First-principles data

At the DFT-r2SCAN level, ordered Ba0.75Sr0.25Mg2 (P3m1) shows an E_form of -0.1 eV per atom.

According to r2SCAN+rVV10, C34H32N4O8Zn2 (P-1) has a per-atom electron population of the occupied N(2p) states of 3.5, an occupied N 2p band center relative to the valence band maximum of -4.37 eV, a per-atom electron population of the occupied H(1s) states of 0.7, an occupied H 1s band center relative to the valence band maximum of -5.57 eV, a per-atom electron population of the occupied Zn(3d) states of 9.9 and an occupied Zn 3d band center relative to the valence band maximum of -4.74 eV.

According to r2SCAN shifted to the HSE06 gap, CsAmW2O8 (C2/c) has a refractive index approximately perpendicular to (001) at a wavelength of 589 nm of 2.03, a principal refractive index at 589 nm (5° from a) of 2.06 and a refractive index at 589 nm for light polarized along b of 2.08.

At the DFT-r2SCAN level, La6Mg5Ga (Cmmm) shows a volume-normalised absorption cross-section of a small spherical particle in water over 400–700 nm of 18 μm²/μm³ and a volume-normalised absorption cross-section of a small spherical particle in water over 700–1350 nm of 4.6 μm²/μm³.

According to DFT-r2SCAN, V2MoRh3 (P4/mmm) has a bulk modulus of 266 GPa.

At the DFT-r2SCAN level, Ti2NbZn3 (P4/mmm) shows an optical reflectivity R at 450 nm of 53 %, an optical reflectivity R at 550 nm of 50 %, an optical reflectivity R at 633 nm of 51 % and an optical reflectivity R at 650 nm of 51 %.

At the r2SCAN+U level, Na2Co(PO4)F (Pbcn) shows a principal EFG component V_zz at the Co site of 9.07 ×10²¹ V/m², an electric field gradient asymmetry η at the cobalt nucleus of 0.26, a magnitude of C_Q(Co) of 92.2 MHz, a frequency of the uppermost Co NQR line of 19.6 MHz, a principal EFG component V_zz at the P site of -1.96 ×10²¹ V/m² and an electric field gradient asymmetry η at the phosphorus nucleus of 0.39.

According to DFT-r2SCAN, Ba2Mg4Zn3Al (P-4m2) has a μ_Ba of 0.04 Bohr magnetons.

According to r2SCAN+U, TaVO4 (P2/c) has an average atomic basin volume of tantalum from Bader analysis of 9.1 Å^3, an average atomic basin volume of vanadium from Bader analysis of 8.0 Å^3 and an average atomic basin volume of oxygen from Bader analysis of 12.2 Å^3.

According to DFT-r2SCAN, Li2PbHfF8 (I-4) has a V/N of 12 A^3/atom.

At the DFT-r2SCAN level, HfNi12Al3 (P4/mmm) shows a DOS at the Fermi level of 0.55 per eV per atom.

At the DFT-r2SCAN level, YAgAu2 (Fm-3m) shows an intraband plasma frequency of 6.50 eV, a square root of the mean-square Fermi velocity of 8.01 ×10⁵ m/s and a λ × ρ_0 of 10.2 ×10⁻¹⁶ Ω m².